{"formula": "Cu₁₅Fe₃Sc₁₆AlSnO₃₈N", "sg": "P3", "xc": "r2SCAN+U", "E_form [eV/atom]": -2.6}
{"formula": "Sr₂N₃H", "sg": "Cc", "xc": "HSE06 hybrid DFT", "mean atomic volume [Å3/atom]": 15}